Q: What does r²SCAN give for the neutral Mn vacancy in orthorhombic MnB in Cmcm (Mn-rich limit)?
A: The unrelaxed formation energy is 2.99 eV and the change of net moment is -3 μB.

Q: What does r²SCAN give for the neutral Bi vacancy in α-Bi2Ti4O11 (Bi-rich limit)?
A: The unrelaxed formation energy is 8.59 eV and the change of net moment is 1 μB.